First-principles data

r2SCAN0 run on orthorhombic Cu2 S2 Se2 Sn1 Zn1 (Pmn21) finished: enthalpy of mixing ΔH_mix from the Pmn21 end members Cu2ZnSnS4 and Cu2ZnSnSe4 = 9.907 meV atom⁻¹